Computed values

Crystal & Case & Functional & Remark & Result \\
\hline
substrate-free HfO2 film with a thickness of 4 cation layers, cut parallel to the (011) plane of the polar Pca21 crystal & polar axis ∥ c, H2O adsorbed on both sides (3 per side per 37 Å² cell), the positive side losing 1 H⁺ per cell to the negative side & one-shot HSE06 on r2SCAN+rVV10 orbitals and geometries & not checked against measurements; the bare film is only metastable & H2O uptake energy per cell with respect to the clean slab (negative values favor uptake) -8.354 eV \\
free-standing (100) slab of tetragonal (P42/nmc) Hf0.5Zr0.5O2 with 8 cation layers & indexed using lattice parameters 3.6, 3.6 and 5.2 Å, alternating planes of hafnium and zirconium, uptake of 1 HF per 37 Å² cell on each face & one-shot HSE06 on r2SCAN+rVV10 orbitals and geometries & not checked against measurements; the bare film is only metastable; it may have no barrier to the lower form; only metastable & reaction energy per HF taken up by the bare film (negative if exothermic) -2.729 eV \\
a free-standing (011) film of 12 cation layers cut from polar orthorhombic (Pca21) ZrO2 & polar axis c, with 3 H2O taken up on each face and 1 × (H⁺ taken off on the positive face and H⁺ added on the negative face) per 38 Å² cell & LDA on r2SCAN+rVV10 geometries & not checked against measurements; the bare film is only metastable & H2O uptake energy per cell with respect to the clean slab (negative values favor uptake) -11.998 eV \\